crystal, system, method, initial-state Bader charge of N (no core hole) [e]
bare NiAl(110), "N atom (bonded to 2 C and Al) of intact adsorbed Al(NMe2)3, coverage 1.08 per nm²", r2SCAN on r2SCAN+rVV10 geometries, -1.49